MgO7V3 (space group Pnma) was studied in r2SCAN+U, where its MFP above which phonons contribute half of κ_L at 300 K from the Boltzmann transport equation with r²SCAN+U equals 6.0 nm and its 4-phonon to total scattering rate ratio τ_4ph⁻¹/τ_tot⁻¹ for heat-carrying modes (phonon BTE, r2SCAN+U, 300 K) equals 21.1 %. Within r2SCAN+U, FeGd3O6 (space group Cmc21) is found to have a MFP above which phonons contribute half of κ_L at 300 K from the Boltzmann transport equation with r²SCAN+U of 60.2 nm and a 4-phonon to total scattering rate ratio τ_4ph⁻¹/τ_tot⁻¹ for heat-carrying modes (phonon BTE, r2SCAN+U, 300 K) of 5.0 %. Within r2SCAN+U, tetragonal spinel cobalt manganite is found to have a MFP above which phonons contribute half of κ_L at 300 K from the Boltzmann transport equation with r²SCAN+U of 109.2 nm and a 4-phonon to total scattering rate ratio τ_4ph⁻¹/τ_tot⁻¹ for heat-carrying modes (phonon BTE, r2SCAN+U, 300 K) of 5.1 %. Cu2O4Sc (space group C2/c) was studied in r2SCAN+U, where its MFP above which phonons contribute half of κ_L at 300 K from the Boltzmann transport equation with r²SCAN+U equals 44.5 nm and its 4-phonon to total scattering rate ratio τ_4ph⁻¹/τ_tot⁻¹ for heat-carrying modes (phonon BTE, r2SCAN+U, 300 K) equals 3.0 %. Mg8Mn3O11 (space group R-3m) was studied in r2SCAN+U, where its MFP above which phonons contribute half of κ_L at 300 K from the Boltzmann transport equation with r²SCAN+U equals 10.4 nm, its 4-phonon to total scattering rate ratio τ_4ph⁻¹/τ_tot⁻¹ for heat-carrying modes (phonon BTE, r2SCAN+U, 300 K) equals 9.4 % and its Δκ_lat/κ_lat on full isotopic enrichment of every element (r2SCAN+U, 300 K) equals 3.9 %. Within r2SCAN+U, Na4Ni5O10 (space group P-1) is found to have a MFP above which phonons contribute half of κ_L at 300 K from the Boltzmann transport equation with r²SCAN+U of 24.6 nm and a 4-phonon to total scattering rate ratio τ_4ph⁻¹/τ_tot⁻¹ for heat-carrying modes (phonon BTE, r2SCAN+U, 300 K) of 4.1 %. FeMgO10Ti4 (space group Amm2) was studied in r2SCAN+U, where its MFP above which phonons contribute half of κ_L at 300 K from the Boltzmann transport equation with r²SCAN+U equals 58.7 nm and its 4-phonon to total scattering rate ratio τ_4ph⁻¹/τ_tot⁻¹ for heat-carrying modes (phonon BTE, r2SCAN+U, 300 K) equals 6.9 %. Within r2SCAN+U, Ni2GeO4 (space group Fd-3m) is found to have a MFP above which phonons contribute half of κ_L at 300 K from the Boltzmann transport equation with r²SCAN+U of 183.3 nm, a 4-phonon to total scattering rate ratio τ_4ph⁻¹/τ_tot⁻¹ for heat-carrying modes (phonon BTE, r2SCAN+U, 300 K) of 2.9 % and a Δκ_lat/κ_lat on full isotopic enrichment of every element (r2SCAN+U, 300 K) of 3.38 %. GdMo4O16Rb5 (space group P2/m) was studied in r2SCAN+U, where its MFP above which phonons contribute half of κ_L at 300 K from the Boltzmann transport equation with r²SCAN+U equals 4.6 nm and its 4-phonon to total scattering rate ratio τ_4ph⁻¹/τ_tot⁻¹ for heat-carrying modes (phonon BTE, r2SCAN+U, 300 K) equals 33.2 %. Within r2SCAN+U, Cu2Nb2O7 (space group P-1) is found to have a MFP above which phonons contribute half of κ_L at 300 K from the Boltzmann transport equation with r²SCAN+U of 6.5 nm, a 4-phonon to total scattering rate ratio τ_4ph⁻¹/τ_tot⁻¹ for heat-carrying modes (phonon BTE, r2SCAN+U, 300 K) of 20.2 % and a normalised phonon thermal conductivity κ_ph/κ_ph,bulk at grain size d = 50 nm and T = 300 K (r2SCAN+U) of 82.9 %. Within r2SCAN+U, iron orthosilicate olivine is found to have a MFP above which phonons contribute half of κ_L at 300 K from the Boltzmann transport equation with r²SCAN+U of 16.9 nm and a 4-phonon to total scattering rate ratio τ_4ph⁻¹/τ_tot⁻¹ for heat-carrying modes (phonon BTE, r2SCAN+U, 300 K) of 9.3 %. Within r2SCAN+U, Li2Mn3NiO8 (space group R-3m) is found to have a MFP above which phonons contribute half of κ_L at 300 K from the Boltzmann transport equation with r²SCAN+U of 124.9 nm, a 4-phonon to total scattering rate ratio τ_4ph⁻¹/τ_tot⁻¹ for heat-carrying modes (phonon BTE, r2SCAN+U, 300 K) of 3.0 % and a normalised phonon thermal conductivity κ_ph/κ_ph,bulk at grain size d = 50 nm and T = 300 K (r2SCAN+U) of 35.6 %. Within r2SCAN+U, wolframite nickel tungstate is found to have a MFP above which phonons contribute half of κ_L at 300 K from the Boltzmann transport equation with r²SCAN+U of 37.9 nm, a 4-phonon to total scattering rate ratio τ_4ph⁻¹/τ_tot⁻¹ for heat-carrying modes (phonon BTE, r2SCAN+U, 300 K) of 3.6 % and a normalised phonon thermal conductivity κ_ph/κ_ph,bulk at grain size d = 50 nm and T = 300 K (r2SCAN+U) of 54.5 %. Within r2SCAN+U, MoO(PO4) (space group Cc) is found to have a MFP above which phonons contribute half of κ_L at 300 K from the Boltzmann transport equation with r²SCAN+U of 29.1 nm, a 4-phonon to total scattering rate ratio τ_4ph⁻¹/τ_tot⁻¹ for heat-carrying modes (phonon BTE, r2SCAN+U, 300 K) of 18.5 % and a Δκ_lat/κ_lat on full isotopic enrichment of every element (r2SCAN+U, 300 K) of 0.76 %. Within r2SCAN+U, MgMo2O4 (space group Fd-3m) is found to have a MFP above which phonons contribute half of κ_L at 300 K from the Boltzmann transport equation with r²SCAN+U of 166.7 nm and a 4-phonon to total scattering rate ratio τ_4ph⁻¹/τ_tot⁻¹ for heat-carrying modes (phonon BTE, r2SCAN+U, 300 K) of 19.5 %. Within r2SCAN+U, F7LiO5V4 (space group P1) is found to have a MFP above which phonons contribute half of κ_L at 300 K from the Boltzmann transport equation with r²SCAN+U of 20.0 nm, a 4-phonon to total scattering rate ratio τ_4ph⁻¹/τ_tot⁻¹ for heat-carrying modes (phonon BTE, r2SCAN+U, 300 K) of 6.0 % and a normalised phonon thermal conductivity κ_ph/κ_ph,bulk at grain size d = 50 nm and T = 300 K (r2SCAN+U) of 70.4 %.